Simulation summary

When monoclinic K2RhH2F8 (P2_1/c) is calculated with r2SCAN, the 300 K effective density of valence-band states NV is 8.6e+20 per cm³, the ΔE to next VB (same spin) is 0.00 eV and the absolute energy difference between the majority- and minority-spin VBMs is 0.29 eV.
When cubic Er2Mn2O7 (Fd-3m) is calculated with r²SCAN+U, the 300 K effective density of valence-band states NV is 2.4e+20 per cm³, the ΔE to next VB (same spin) is 0.00 eV and the absolute energy difference between the majority- and minority-spin VBMs is 0.01 eV.
When tetragonal GdScV2O8 (I-4m2) is calculated with r2SCAN, the 300 K effective density of valence-band states NV is 3.6e+20 per cm³, the ΔE to next VB (same spin) is 0.01 eV and the absolute energy difference between the majority- and minority-spin VBMs is 0.01 eV.
We ran r²SCAN+U on tetragonal Cs2UI2Cl4 (I4/mmm) and found that its 300 K effective density of valence-band states NV is 4.6e+20 per cm³, its ΔE to next VB (same spin) is 0.00 eV and its absolute energy difference between the majority- and minority-spin VBMs is 0.51 eV.